Simulation summary

According to r2SCAN, orthorhombic BaPbHf2O6 [Imm2, No. 44] has an energy of formation of -3.3 eV/atom.

At the WC level, monoclinic Cu2PbO2 [C2/c, No. 15] (remark: doubtful: it includes the strain energy of another functional's geometry) shows an energy of formation of -0.7 eV/atom.